At the DD-PBE0 on HSE06 geometries level, Ge on Si's site next to a vacancy of Si in diamond cubic Si (Fd-3m) (charge -1, spin 3/2, about C3v symmetry, nucleus: Si with 3 Si at 2.36 to 2.37 Å, with the most spin, mean of 3 alike) (remark: the ground state is unsure; the isotropic part lacks core polarization) shows a Fermi-contact hyperfine coupling a for silicon-29 of -140 MHz and a ²⁹Si anisotropic hyperfine parameter b (with A∥ = a + 2b) of -13.7 MHz.